Calculated properties

When Sc3InS (Pnma) is calculated with r2SCAN, the E_f is -1.13 eV/atom.
We ran r2SCAN on MgAl2B28 (P1) and found that its E_f is -0.11 eV/atom.
We ran r2SCAN on La2Fe5Co12 (R-3m) and found that its E_f is -0.01 eV/atom.
When RbK2SbCl6 (R3) is calculated with r2SCAN+rVV10, the E_f is -1.81 eV/atom.
When ZrNb2Ru5B2 (Cmmm) is calculated with r2SCAN, the E_f is -0.61 eV/atom.
We ran r2SCAN on Li6BiSb (R-3m) and found that its E_f is -0.68 eV/atom.
When Ag2Rh3O8 (C2/m) is calculated with r2SCAN, the E_f is -0.61 eV/atom.
When Au4Ga2Sn (Cmmm) is calculated with r2SCAN, the E_f is -0.10 eV/atom.
We ran r2SCAN on LiRhS4 (P21/c) and found that its E_f is -0.70 eV/atom.
We ran r2SCAN+rVV10 on Ca3RuBr3 (P2_1/m) and found that its E_f is -1.44 eV/atom.
We ran r2SCAN on Na2NbReO6 (P2_1/c) and found that its E_f is -2.29 eV/atom.
When Hg2Mo2TeO9 (P2_1/c) is calculated with r2SCAN, the E_f is -1.51 eV/atom.